Computed values

Crystal, Case, Theory, Remark, Result
nitrided SiO2 film on the polar 4H-SiC surfaces, C atom (bonded to 1 H at 1.11 Å and 3 Si at 1.87 to 1.93 Å; bonded to the added H; 0.9 Å into the 4H-SiC from the interface at the Si face (0001) of 4H-SiC) at interstitial H (charge +1; 2.0 Å into the 4H-SiC from the interface at the Si face (0001) of 4H-SiC) in a stack, PBEsol ΔSCF on HSE06 geometries, atoms' shifts narrowly missed their lab check; one small model of the interface, C 1s core-level shift relative to the mean binding energy inside defect-free 4H-SiC 0.98 eV; ΔE_init(C 1s) relative to the mean binding energy inside defect-free 4H-SiC 0.95 eV; final-state shift ΔE_final(C 1s) vs. the mean line inside defect-free 4H-SiC 0.03 eV
bare monoclinic HfO2(001), "C atom (bonded to H and 3 F) of intact adsorbed CHF3, coverage 0.95 per nm²", PBEsol ΔSCF on r2SCAN+rVV10 geometries, "not checked against measurements; the surface is metastable, as it has a lower form; a bond of the surface opens; less sure, as electrons probably drifted into a level that the hole pulls down", C 1s XPS chemical shift with respect to C bound to H and 3 F in gas-phase CHF3 -0.09 eV
hydroxylated monoclinic ZrO2(-111) surface (4.5 bridging OH/nm²), "C atom (bonded to 2 C and 2 Co) of intact adsorbed dicobalt hexacarbonyl tert-butylacetylene, coverage 0.75 per nm²", r2SCAN ΔSCF on r2SCAN+rVV10 geometries, "not checked against measurements; at best metastable, as a reacted form is lower; less sure, as electrons probably drifted into a level that the hole pulls down", core-level C 1s binding-energy shift (relative to C bonded to 2 C and 2 Co in gaseous CCTBA) -0.69 eV; final-state (screening) part of the C 1s shift (relative to C bonded to 2 C and 2 Co in gaseous CCTBA) -0.86 eV
hydroxylated α-quartz SiO2(10-10) with 7.6 vicinal silanol groups per nm², "C atom (in C2H6In; bonded to 3 H and In; one of 2 alike) of the adsorbed product of the step O-H* + InMe3 → O-InMe2* + CH4, coverage 0.76 per nm²", PBEsol ΔSCF on r2SCAN+rVV10 geometries, not checked against measurements; the product may have lower forms, C 1s binding energy shift with respect to C bound to 3 H and one In in gaseous trimethylindium -0.02 eV
H-terminated Si(100)-(2×1) (one H per dimer atom), "C atom (in C5H12CuNO; bonded to 3 H and C) of the adsorbed product of the step Si-H* + Cu(dmap)2 → Si-Cu(dmap)* + Hdmap (dmap = 1-dimethylamino-2-propoxo), coverage 0.85 per nm²", r2SCAN ΔSCF on r2SCAN+rVV10 geometries, not checked against measurements; the product may have lower forms, ΔE_B(C 1s) relative to C bound to 4 H in CH4(g) -1.64 eV; C 1s initial-state shift vs. C bound to 4 H in CH4(g) 0.44 eV; C 1s final-state shift (screening part only) vs. C bonded to 4 H in CH4(g) -2.08 eV
adsorbate-free Mo(110), "C atom (bonded to 3 H and N; one of 8 alike) of intact adsorbed Zr(NMe2)4, coverage 0.89 per nm²", PBEsol ΔSCF on r2SCAN+rVV10 geometries, not checked against measurements, "core-level C 1s binding-energy shift (relative to C bonded to 3 H and N in gaseous Zr(NMe2)4, a mean over 8 such atoms, after adding the adsorbate-free surface's work function) -0.61 eV"
adsorbate-free Ir(111), "C atom (in C2H6N; bonded to 3 H and N; one of 2 alike) of the adsorbed product of the step Ti(NMe2)4 → Ti(NMe2)3* + NMe2*, coverage 0.98 per nm²", RPBE ΔSCF on r2SCAN+rVV10 geometries, not checked against measurements; the product may have lower forms, "core-level C 1s binding-energy shift (relative to C bonded to 3 H and N in gaseous Ti(NMe2)4, a mean over 8 such atoms, after adding the adsorbate-free surface's work function) -0.34 eV"
adsorbate-free β-Si3N4(0001), "C atom (in CHF; bonded to H and F, and to N of the surface) of reacted CHF3 (split into CHF (on N) and 2 × F (on Si)), coverage 0.67 per nm²", HSE06 ΔSCF on r2SCAN+rVV10 geometries, "not checked against measurements; the surface is metastable, as it has a lower form; other products may be lower; less sure, as electrons probably drifted into a level that the hole pulls down", C 1s XPS chemical shift with respect to C bound to H and 3 F in gas-phase CHF3 -4.63 eV
hydroxyl-covered (0001) face of alpha-Al2O3 bearing 15.3 bridged OH groups per square nanometre, "C atom (in a molecule with no bond to the surface; bonded to 3 H and C; one of 6 alike) of intact adsorbed Mo(NtBu)2(NMe2)2, coverage 0.73 per nm²", r2SCAN ΔSCF on r2SCAN+rVV10 geometries, not checked against measurements, core-level C 1s binding-energy shift (relative to C bonded to 3 H and C in gaseous Mo(NtBu)2(NMe2)2) -0.75 eV; initial-state part of the C 1s shift (relative to C bonded to 3 H and C in gaseous Mo(NtBu)2(NMe2)2) 0.01 eV; final-state (screening) part of the C 1s shift (relative to C bonded to 3 H and C in gaseous Mo(NtBu)2(NMe2)2) -0.76 eV
amorphous InGaZnO4 with 6.9 OH per nm², "C atom (in C8H20N2OTa; bonded to N and 3 C) of the adsorbed product of the step O-Ta(NtBu)(NEt2)2* + H2O → O-Ta(NtBu)(NEt2)(OH)* + HNEt2 (earlier: Ta(NtBu)(NEt2)3 binds at O-H and loses NEt2 as HNEt2), coverage 0.86 per nm²", PBEsol ΔSCF on r2SCAN+rVV10 geometries, "not checked against measurements; one small patch, and a learned potential made the glass; the surface is metastable, as it has a lower form; the product may have lower forms", core-level C 1s binding-energy shift (relative to C bonded to N and 3 C in gaseous Ta(NtBu)(NEt2)3) -0.83 eV
adsorbate-free Ta(110), "C atom (bonded to 3 F and C; one of 2 alike) of intact adsorbed hexafluoroacetylacetone (enol), coverage 0.81 per nm²", RPBE ΔSCF on r2SCAN+rVV10 geometries, not checked against measurements, "core-level C 1s binding-energy shift (relative to C bonded to 3 F and C in gaseous Hhfac, a mean over 2 such atoms, after adding the adsorbate-free surface's work function) -2.47 eV"
non-passivated (11-20) surface of 4H-SiC, "C atom (bonded to 3 H and O) of intact adsorbed MeOH, coverage 0.93 per nm²", PBEsol ΔSCF on r2SCAN+rVV10 geometries, "not checked against measurements; at best metastable, as a reacted form is lower; less sure, as electrons probably drifted into a level that the hole pulls down", C 1s XPS chemical shift from C bound to 3 H and one O in gaseous methanol -0.42 eV
adsorbate-free Ti(0001), "C atom (in CO; bonded to O, and to 3 Ti of the surface) of the adsorbed product of the step CoCp(CO)2 → Co(C5H5)(CO)* + CO*, coverage 0.84 per nm²", RPBE ΔSCF on r2SCAN+rVV10 geometries, not checked against measurements; the product may have lower forms, C 1s binding energy shift vs. C bound to O and Co in gaseous CpCo(CO)2 (adsorbate-free surface's work function added) -4.60 eV